Calculated properties

| crystal | case | method | remark | result |
|---|---|---|---|---|
| nickel substituted for one ruthenium atom 4.2 Å beneath the CsCl-type RuSi(110) surface terminated by both ruthenium and silicon | - | RPBE on rescaled rev-vdW-DF2 geometries | the same calculation in rev-vdW-DF2 missed its lab check on pure metals | substitution energy E_sub (Ni from FM bulk Ni, Ru to bulk Ru) 1.02 eV |
| B in place of one N atom 2.4 Å below the N-terminated ε-TaN(10-11) surface | - | BEEF-vdW on rescaled rev-vdW-DF2 geometries | the same calculation in rev-vdW-DF2 missed its lab check on pure metals | substitution energy (B taken from gaseous BH3 minus 3/2 H2, N returned to gaseous NH3 minus 3/2 H2) 0.43 eV; energy change on moving the impurity to this site from an equivalent site 4.8 Å below the surface -0.39 eV |
| substitutional In at the Si site 2.6 Å below the Si-terminated (011) surface of MnP-type RhSi | indices refer to a cell with b < a < c | rev-vdW-DF2 | this method missed its lab check on pure metals | ΔE_sub (In from InH3(g) − 3/2 H2(g), Si to Si(s)) -0.41 eV; energy change on moving the impurity to this site from an equivalent site 4.2 Å below the surface -0.35 eV |
| single O-for-Si substitution 0.3 Å under the mixed Ni–Si termination of NiSi(111) | b < a < c setting, O relaxes off-site | RPBE on rescaled rev-vdW-DF2 geometries | the same calculation in rev-vdW-DF2 missed its lab check on pure metals | O_Si defect formation energy with chemical potentials from gas-phase H2O minus H2 for O and the elemental solid for Si 0.45 eV |
| Br substituting for one Al atom at a depth of 5.4 Å in Al-terminated Al3Ti(110) | - | r²SCAN+rVV10 on rescaled rev-vdW-DF2 geometries | the same calculation in rev-vdW-DF2 missed its lab check on pure metals | formation energy of substitutional Br on the Al site relative to HBr(g) − 1/2 H2(g) and Al(s) 2.27 eV |
| Al/Ir-terminated IrAl(110) with one Al atom 2.2 Å below the surface replaced by Si | - | rev-vdW-DF2 | this method missed its lab check on pure metals | substitution energy E_sub (Si on the Al site, elemental solid reference states) 0.62 eV; energy change on moving the impurity to this site from an equivalent site 4.4 Å below the surface -0.35 eV |
| S substituting for one Al atom at a depth of 4.7 Å in Al-terminated θ-CuAl2(001) | S moves off-site on relaxation | r²SCAN+rVV10 on rescaled rev-vdW-DF2 geometries | the same calculation in rev-vdW-DF2 missed its lab check on pure metals | S_Al defect formation energy with chemical potentials from gas-phase H2S minus H2 for S and the elemental solid for Al 0.71 eV |
| one I atom filling a monovacancy 4.6 Å beneath the Ru(10-10) surface | - | rev-vdW-DF2 | this method missed its lab check on pure metals | formation energy of substitutional I on the Ru site relative to HI(g) − 1/2 H2(g) and Ru(s) 3.64 eV |
| single O-for-Ni substitution 2.1 Å under the mixed Al–Ni termination of NiAl(110) | O moves off-site on relaxation | BEEF-vdW on rescaled rev-vdW-DF2 geometries | the same calculation in rev-vdW-DF2 missed its lab check on pure metals; metastable, as the impurity lies lower away from the site | substitutional formation energy (O from H2O(g) − H2(g), Ni to ferromagnetic solid Ni) 1.41 eV; energy change on moving the impurity to this site from an equivalent site 4.2 Å below the surface -0.07 eV |
| F in place of one Sc atom 0.2 Å below the Al/Sc-terminated Al3Sc(111) surface | F relaxes off the site | RPBE on rescaled rev-vdW-DF2 geometries | the same calculation in rev-vdW-DF2 missed its lab check on pure metals | formation energy of substitutional F on the Sc site relative to HF(g) − 1/2 H2(g) and Sc(s) 0.78 eV; energy change on moving the impurity to this site from an equivalent site 4.9 Å below the surface -1.79 eV |
| Si_Al defect in the topmost plane of the Al-terminated (100) surface of RuAl | - | RPBE on rescaled rev-vdW-DF2 geometries | the same calculation in rev-vdW-DF2 missed its lab check on pure metals | substitution energy E_sub (Si on the Al site, elemental solid reference states) 0.05 eV; energy change on moving the impurity to this site from an equivalent site 5.8 Å below the surface 0.41 eV |
| Rh on Ti's site in amorphous Ti35Al15N50 | mean over sites | r2SCAN | not checked against measurements; a learned potential made the glass | ΔE_sub, reference: bulk Rh, bulk Ti 3.01 eV |
| Si in place of one Ta atom 1.3 Å below the Al-terminated Al3Ta(110) surface | Si relaxes off the site | RPBE on rescaled rev-vdW-DF2 geometries | the same calculation in rev-vdW-DF2 missed its lab check on pure metals | substitution energy E_sub (Si on the Ta site, elemental solid reference states) 2.08 eV; energy change on moving the impurity to this site from an equivalent site 4.0 Å below the surface -0.17 eV |
| single O-for-Co substitution 2.1 Å under the mixed Al–Co termination of CoAl(110) | O moves off-site on relaxation | r²SCAN+rVV10 on rescaled rev-vdW-DF2 geometries | the same calculation in rev-vdW-DF2 missed its lab check on pure metals; the slab may have a lower magnetic state; metastable, as the impurity lies over 1 eV lower away from the site | substitutional formation energy (O from H2O(g) − H2(g), Co to ferromagnetic solid Co) 1.45 eV; energy change on moving the impurity to this site from an equivalent site 4.1 Å below the surface -0.36 eV |
| one Cl atom filling a monovacancy 4.1 Å beneath the Cu(111) surface | - | BEEF-vdW on rescaled rev-vdW-DF2 geometries | the same calculation in rev-vdW-DF2 missed its lab check on pure metals | formation energy of substitutional Cl on the Cu site relative to HCl(g) − 1/2 H2(g) and Cu(s) 2.23 eV |
| substitutional vanadium on an titanium site in a-TiN | mean across local environments, one per site | RPBE on r²SCAN geometries | not checked against measurements; a learned potential made the glass | ΔE_sub, reference: bulk V, bulk Ti 1.12 eV |
| Al/Rh-terminated RhAl(110) with one Al atom 2.2 Å below the surface replaced by O | O moves off-site on relaxation | rev-vdW-DF2 | this method missed its lab check on pure metals; metastable, as the impurity lies over 1 eV lower away from the site | O_Al defect formation energy with chemical potentials from gas-phase H2O minus H2 for O and the elemental solid for Al 5.53 eV; energy change on moving the impurity to this site from an equivalent site 4.3 Å below the surface 0.34 eV |
| one B atom filling a monovacancy 5.2 Å beneath the Rh(110) surface | B moves off-site on relaxation | RPBE on rescaled rev-vdW-DF2 geometries | the same calculation in rev-vdW-DF2 missed its lab check on pure metals | ΔE_sub (B from BH3(g) − 3/2 H2(g), Rh to Rh(s)) 0.02 eV |
| substitutional I atom in the top layer of Ta(110) | I moves off-site on relaxation | r²SCAN+rVV10 on rescaled rev-vdW-DF2 geometries | the same calculation in rev-vdW-DF2 missed its lab check on pure metals | formation energy of substitutional I on the Ta site relative to HI(g) − 1/2 H2(g) and Ta(s) -1.77 eV; energy change on moving the impurity to this site from an equivalent site 4.6 Å below the surface -3.56 eV |
| S in place of one W atom 2.2 Å below the W(110) surface | - | RPBE on rescaled rev-vdW-DF2 geometries | the same calculation in rev-vdW-DF2 missed its lab check on pure metals | S_W defect formation energy with chemical potentials from gas-phase H2S minus H2 for S and the elemental solid for W 2.87 eV; energy change on moving the impurity to this site from an equivalent site 4.4 Å below the surface 0.08 eV |
| substitutional Sb on one Si site 2.5 Å below the Si-terminated (112) surface of tetragonal MoSi2 | - | r²SCAN+rVV10 on rescaled rev-vdW-DF2 geometries | the same calculation in rev-vdW-DF2 missed its lab check on pure metals | ΔE_sub (Sb from SbH3(g) − 3/2 H2(g), Si to Si(s)) 0.81 eV; energy change on moving the impurity to this site from an equivalent site 4.4 Å below the surface 0.33 eV |
| Ag substituting for one Mo atom 2.3 Å beneath the stepped Mo(321) surface | - | BEEF-vdW on rescaled rev-vdW-DF2 geometries | the same calculation in rev-vdW-DF2 missed its lab check on pure metals | substitution energy E_sub (Ag on the Mo site, elemental solid reference states) 2.26 eV; energy change on moving the impurity to this site from an equivalent site 4.0 Å below the surface 0.28 eV |
| P_W defect 3.1 Å beneath the Si-terminated surface of tetragonal WSi2(112) | - | BEEF-vdW on rescaled rev-vdW-DF2 geometries | the same calculation in rev-vdW-DF2 missed its lab check on pure metals; metastable, as a structure with a displaced host atom lies lower | ΔE_sub (P from PH3(g) − 3/2 H2(g), W to W(s)) 3.26 eV; energy change on moving the impurity to this site from an equivalent site 5.1 Å below the surface -0.63 eV |
| amorphous Ta4N with one Ta atom replaced by Mo | mean across local environments, one per site | RPBE on r²SCAN geometries | not checked against measurements; a learned potential made the glass | ΔE_sub, reference: bulk Mo, bulk Ta 0.26 eV |